Simulation summary

ScAl3C3 (P63/mmc) by LAK → computed maximum bandgap in the neighbourhood of the Fermi energy 0.437 eV, computed E_gap (HOMO-LUMO) 0.437 eV
ScHfCo2 (Fm-3m), (110) surface plane, 8.9 Å thick layer by DFT (PBE) → net magnetization 0.0 Bohr magnetons per atom
Al2O3 (R3m), (11-20) surface plane, 9.0 Å thick layer by DFT (PBEsol) → IP 6.7 eV
HfSSe (P2/m), free-standing 2D crystal, layer number N = 1 by PBE+D3(BJ) → IP 5.7 eV
Cu2Al5 (P-1), (010) surface plane, 17.0 Å thick layer by PBE+D3(BJ) → electron work function 4.2 eV
Cd2SeTe (P3m1), (11-20) surface plane, 6.7 Å thick layer by DFT (r2SCAN) → electron affinity (EA) 3.8 eV
FeNi2O4 (Fd-3m) by DFT (PBE) (remark: doubtful) → electronic DOS in a window of about ±0.4 eV centered on the Fermi energy 0.774 states/eV per atom
Li2TaNbS6 (R3), neutral V(Li) center (site 1 of 2), 30-site supercell by optB86b-vdW → computed E_gap (HOMO-LUMO) 0.000 eV
K2S (Fm-3m), (111) surface, 4.2 Å film by HSE06@PBE → electron affinity (EA) 1.1 eV
L12 LuPd3, neutral V(Pd) center, 32-site supercell by DFT (PBEsol) → mean radial shift ⟨Δr⟩ of the defect's first neighbours (negative if inward) -0.025 Å, maximum host-atom displacement Δr_max 0.063 Å
BiAlS3 (P3m1), free-standing 2D crystal, 3-layer slab by HSEsol (remark: doubtful: the step to a band edge, which was taken from another method's bands, may not hold here) → computed VBM–CBM gap 0.0 eV
Lu (P63/mmc), (0001) surface, 16.4 Å film by DFT (PBEsol) → electron work function 3.4 eV [measured: Lu (hcp, P63/mmc): work function 3.3 eV]
Mn2P2As3Cl3 (P31m), sheet, 1 layer by DFT (PBE) → net magnetization 0.8 Bohr magnetons per atom
ZnSiO3 (R3c) by SevenNet-l3i5 (machine-learned potential) → formation energy from the elements -2.0 eV atom⁻¹ [measured: ZnSiO3 (phase not stated): formation enthalpy -1260 kJ/mol (298 K)]
Ta2O5 (Pmmn), (010) surface plane, 6.6 Å thick layer by revPBE → IP 5.2 eV
AlGa3Sb3Bi (Pmm2) by DFT (PBEsol) → mean interatomic distance between aluminum and its 4 nearest neighbouring atoms 2.700 Å